Calculated properties

According to HSE06, monoclinic AcBiK₂S₄ [P2/m, monoclinic] has a density ρ of 4.561 g/cm³, a mean nearest-neighbour (NN) spacing of 2.978 Å, a unit cell dimension a of 7.384 Å, a b-axis length of 4.278 Å, a lattice constant c of 7.805 Å and a cell angle beta (conventional cell) of 108.4 °.
According to PBEsol, tetragonal AlMgY₂ [P4/mmm, tetragonal] has a density ρ of 3.880 g/cm³, a mean nearest-neighbour (NN) spacing of 3.143 Å, a unit cell dimension a of 3.642 Å, a lattice constant c of 7.391 Å and an average nearest-neighbor distance at the 8-coordinate Mg site of 3.226 Å.
At the r2SCAN level, trigonal BaGa₂YZn₂ [P3̄m1, trigonal] shows a density ρ of 5.764 g/cm³, a mean nearest-neighbour (NN) spacing of 2.835 Å, a unit cell dimension a of 4.504 Å, a lattice constant c of 8.139 Å and an average nearest-neighbor distance at the 14-coordinate Ba site of 3.688 Å.
At the r2SCAN level, monoclinic Ag₄Cu₃Ni [C2/m, monoclinic] shows a density ρ of 9.857 g/cm³, a mean nearest-neighbour (NN) spacing of 2.701 Å, a unit cell dimension a of 9.444 Å, a b-axis length of 5.468 Å, a lattice constant c of 5.403 Å and a cell angle beta (conventional cell) of 124.7 °.
At the HSE06 level, orthorhombic HgMg₂SeTe₃Zn [Amm2, orthorhombic] shows a density ρ of 5.191 g/cm³, a mean nearest-neighbour (NN) spacing of 2.640 Å, a unit cell dimension a of 8.897 Å, a b-axis length of 8.859 Å and a lattice constant c of 12.60 Å.
At the PBEsol level, monoclinic HgPd₅ [C2/m, monoclinic] shows a density ρ of 13.25 g/cm³, a mean nearest-neighbour (NN) spacing of 2.768 Å, a unit cell dimension a of 4.824 Å, a b-axis length of 8.355 Å, a lattice constant c of 4.831 Å and a cell angle beta (conventional cell) of 109.5 °.
At the r2SCAN level, NbV2Sb [Cmcm] shows a density ρ of 7.672 g/cm³, a mean nearest-neighbour (NN) spacing of 2.557 Å, a unit cell dimension a of 3.371 Å, a b-axis length of 10.45 Å, a lattice constant c of 7.777 Å and an average nearest-neighbor distance at the 9-coordinate Sb site of 2.786 Å.
At the r2SCAN level, monoclinic Pb₃Rb₂Te₅ [C2/m, monoclinic] shows a density ρ of 5.755 g/cm³, a mean nearest-neighbour (NN) spacing of 3.141 Å, a unit cell dimension a of 17.18 Å, a b-axis length of 4.683 Å, a lattice constant c of 12.14 Å and a cell angle beta (conventional cell) of 122.3 °.
According to HSE06, trigonal As₃Ca₃Mg₆NSb₂ [P31m, trigonal] has a density ρ of 3.433 g/cm³, a mean nearest-neighbour (NN) spacing of 2.522 Å, a unit cell dimension a of 7.481 Å, a lattice constant c of 7.468 Å and an average nearest-neighbor distance at the 7-coordinate N site of 2.804 Å.
According to r2SCAN, orthorhombic Ni₂Pd₃Pt₄ [Immm, orthorhombic] has a density ρ of 15.65 g/cm³, a mean nearest-neighbour (NN) spacing of 2.678 Å, a unit cell dimension a of 3.857 Å, a b-axis length of 8.157 Å, a lattice constant c of 8.207 Å and an average nearest-neighbor distance at the 12-coordinate Pt site of 2.732 Å.
At the r2SCAN+rVV10 level, In2B2N3As [P3m1] shows a density ρ of 4.911 g/cm³, a mean nearest-neighbour (NN) spacing of 1.927 Å, a unit cell dimension a of 2.711 Å, a lattice constant c of 19.56 Å and an average distance from the In site to its first coordination shell of 2.922 Å.
According to r2SCAN, tetragonal Al₂CuSbSe₂ [I4̄m2, tetragonal] has a density ρ of 4.553 g/cm³, a mean nearest-neighbour (NN) spacing of 2.477 Å, a unit cell dimension a of 4.101 Å, a lattice constant c of 17.23 Å and an average nearest-neighbor distance at the 4-coordinate Sb site of 2.611 Å.